First-principles data

Within r2SCAN+U, MgCo2Mn2O8 (space group Imm2) is found to have a bulk modulus B0 of 160 GPa.
A (112)-oriented surface of TbZn2Ga2 (space group I4/mmm, #139) was studied in DFT (r2SCAN), where its electron work function equals 4.32 eV.
A (110)-oriented surface of CaAl4 (space group I4/mmm, #139) was studied in r2SCAN+rVV10, where its electron work function equals 3.97 eV.
Within hybrid DFT (HSE06), Ga4TiO8 (space group C2/m, #12) is found to have a calculated direct band gap of 4.32 eV, a ρ of 5.21 g cm⁻³ and a formation energy with respect to competing phases of 2 meV atom⁻¹.
Within r2SCAN+rVV10, a (001)-oriented surface of CaScBi (space group I4/mmm, #139) is found to have an electron work function of 2.16 eV.
A (010)-oriented surface of Li2Mo3S4 (space group P1, #1) was studied in DFT (r2SCAN), where its surface energy equals 0.54 J m⁻².
A (01-15)-oriented surface of Co3Ga2Ge2 (space group R-3m, #166) (spin polarization neglected) was studied in r2SCAN+rVV10, where its surface energy equals 1.51 J m⁻².
BiZr4Te3 (space group P-6m2, #187) was studied in r2SCAN+D4, where its bulk modulus B0 equals 98 GPa.